{"formula": "WReCo2P2(1 0 0)", "sg": "Pmn21", "case": "3.8 Å thick", "xc": "GGA-PBE", "work function Φ [eV]": 4.93}
{"formula": "GeSi2C2Sn", "sg": "Imm2", "xc": "rev-vdW-DF2", "mean density of states in a window of roughly ±0.2 eV centred on E_F [states/eV per atom]": 0.241}
{"formula": "InTiF4(1 1 0)", "sg": "P-43m", "case": "7.3 Å thick", "xc": "GGA-PBE", "remark": "doubtful: the cells may differ in a second way, such as a distortion that only some of them made, so their differences needn't come from the stated change", "avg. NN distance r_NN [Å]": 1.961, "minimum distance between any two atoms [Å]": 1.813}
{"formula": "MgCu5S6", "sg": "Cm", "case": "aluminum substituting for copper (site 1 of 5), 10% Al doping", "xc": "PBEsol+D3(BJ)", "mean density of states in a window of roughly ±0.4 eV centred on E_F [states/eV per atom]": 0.682}
{"formula": "ThPd", "sg": "Pnma", "case": "silver substituting for palladium, 1 out of 16", "xc": "r²SCAN", "lattice parameter a [Å]": 7.295, "lattice parameter b [Å]": 4.582, "c-axis lattice parameter [Å]": 5.876, "average distance from the impurity site to the 9 nearest atoms [Å]": 3.093, "ΔV_atom/V_atom [%]": 0.519}
{"formula": "WO2", "case": "(100) film, about 10 Å thick", "xc": "r²SCAN", "work function Φ [eV]": 6.05}
{"formula": "silver thioarsenate (Ag3AsS4)", "sg": "P-43m", "case": "silicon substituting for arsenic, 1 out of 4", "xc": "LDA", "remark": "doubtful", "mean density of states in a window of roughly ±0.4 eV centred on E_F [states/eV per atom]": 0.225}
{"formula": "InGaSb2(11-20)", "sg": "P3m1", "case": "6.8 Å thick", "xc": "GGA-PBE", "avg. NN distance r_NN [Å]": 2.727, "film thickness t from the outermost nuclear positions [Å]": 5.174, "minimum distance between any two atoms [Å]": 2.658}
{"formula": "In2GaAlN4", "sg": "I-4", "case": "tin substituting for indium (site 2 of 2), 1 out of 8", "xc": "GGA-PBE", "remark": "doubtful: it includes the strain energy of another functional's geometry", "substitutional energy [eV]": 0.71}
{"formula": "BAlSb2(11-20)", "sg": "R3m", "case": "6.1 Å thick", "xc": "GGA-PBE", "avg. NN distance r_NN [Å]": 2.262, "film thickness t from the outermost nuclear positions [Å]": 4.857, "minimum distance between any two atoms [Å]": 1.717}
{"formula": "orthorhombic calcium chloride(0 0 1)", "sg": "Pnnm", "case": "8.2 Å thick", "xc": "HSE06", "calculated band-gap energy [eV]": 6.38, "measured": "bulk CaCl2 (Pnnm): band gap 10.5 eV (single crystal, XPS and quantum yield)"}
{"formula": "MoW2N3", "sg": "R32", "xc": "PET-MAD-S 1.6 (machine-learned potential)", "C44 [GPa]": 94.05, "ν_VRH": 0.325}
{"formula": "RuPdSi4", "sg": "R-3m", "case": "In substituting for Si (10-fold site), 1 in 16", "xc": "LDA", "mean density of states in a window of roughly ±0.4 eV centred on E_F [states/eV per atom]": 0.394}
{"formula": "GeSiO4", "sg": "Cmmm", "case": "aluminum substituting for silicon, 1 out of 4", "xc": "LDA", "substitutional energy [eV]": 0.97}
{"formula": "ReMo2O9", "sg": "P-3m1", "xc": "TPSS", "mean density of states in a window of roughly ±0.4 eV centred on E_F [states/eV per atom]": 0.135}
{"formula": "titanium aluminide (TiAl)", "sg": "P4/nmm", "case": "(1 0 0) facet, 8.4 Å thick", "xc": "LDA", "remark": "doubtful: it includes the strain energy of another functional's geometry", "specific surface energy [J m-2]": 1.70}
{"formula": "Ga2SeS", "sg": "R3m", "case": "nanosheet, 3-layer slab", "xc": "r²SCAN+D3(BJ)", "remark": "doubtful", "E_vac − E_CBM [eV]": 3.68}
{"formula": "AsNbS4", "sg": "Cm", "xc": "PBE+D3(BJ)", "average volume per atom [A^3/atom]": 20.0}
{"formula": "Cu2Zn", "sg": "Cmcm", "case": "(001) surface, 5.5 Å film", "xc": "revPBE+D3(BJ)", "work function Φ [eV]": 4.38}
{"formula": "Cr4MoW3N8", "sg": "P-3m1", "xc": "r²SCAN", "remark": "doubtful", "formation energy [eV/atom]": -0.40}
{"formula": "ScGaGeSiO7", "sg": "P1", "xc": "rSCAN", "remark": "doubtful: it includes the strain energy of another functional's geometry", "mixing energy relative to Sc2GeSiO7 and Ga2GeSiO7 in the Cm structure [meV per atom]": 4.710}
{"formula": "layered hexagonal AlN", "sg": "P63/mmc", "case": "O substituting for N, 1 in 24", "xc": "GGA-PBEsol", "remark": "doubtful", "net spin magnetic moment per cell [μ_B]": 0.257, "largest local magnetic moment (spin contribution) [μ_B]": 0.008}
{"formula": "α-quartz germanium oxide", "xc": "r²SCAN", "calculated band-gap energy [eV]": 3.68, "measured": "band gap 6.6 eV (hexagonal, quartz type)"}
{"formula": "BaIn4Si3", "sg": "P4/mmm", "case": "neutral vacancy on the indium sublattice, calculated in a cell of 32 atoms", "xc": "GGA-PBE", "mean density of states in a window of roughly ±0.4 eV centred on E_F [states/eV per atom]": 0.500}